Calculated properties

rev-vdW-DF2 gives the (101) Nb4Sn3 surface [I4/mmm] (3.5 Å thin film) a work function φ of 3.96 eV. TASK predicts that substitutional Mn on the Li site (MnLi) (site 2 of 2) in defect antifluorite Li6CoO4 (4.17% Mn-doped) has a computed HOMO-LUMO energy gap ΔEHL of 0.318 eV. DFT-HSE06 gives a neutral vacancy on the Sb sublattice (VSb) (site 1 of 2) in In5AsSb4 [C2/m] (supercell of 30 atoms) a mean density of states in a window of roughly ±0.4 eV centred on EF of 0.427 states/eV per atom. DFT-HSE06 predicts that the (11-20) MgAgCl3 surface [R-3] (6.5 Å thin film) has a specific surface energy of 0.17 J m-2. DFT (LDA) predicts that Mn5Si3-type Zr5Si3 [P63/mcm] has a mean density of states in a window of roughly ±0.4 eV centred on EF of 0.493 states/eV per atom. MACE-MPA-0 (machine-learned potential) predicts that the (100) Cs2AgCuBr6 surface [I4/mmm] (11.1 Å thin film) has a specific surface energy of 0.08 J m-2. DFT-PBEsol predicts that Li4Si2Se3S3 [P1] (remark: doubtful) has an effective mass of electrons of 0.52 m0. HISS predicts that the (001) barite-type TlO4Cl surface (11.2 Å thin film) has a valence band maximum below the vacuum level of 9.05 eV. DFT-HSE06 gives substitutional Ge on the P site (GeP) (6-fold site) in Ca3Al2P4 [C2/c] (1 out of 16) (remark: doubtful: it includes the strain energy of another functional's geometry) an energy of substitution of 2.60 eV. DFT-r2SCAN predicts that a neutral Zn vacancy in SrZnC2N4 [P21/m] (32-atom cell) has an average nearest-neighbor outward relaxation at the defect site of 0.203 Å and a largest displacement magnitude among host-lattice atoms of 0.245 Å. DFT-HSE06 gives the (100) Ag2InBS4 surface [I-4] (11.1 Å thin film) a computed band gap Eg of 2.25 eV. DFT-r2SCAN predicts that a neutral In-on-Sb antisite defect (InSb) (site 1 of 5) in In6AlAs2Sb5 [Cm] (42-atom supercell, referenced to the pure elements) has a defect formation energy of 1.58 eV.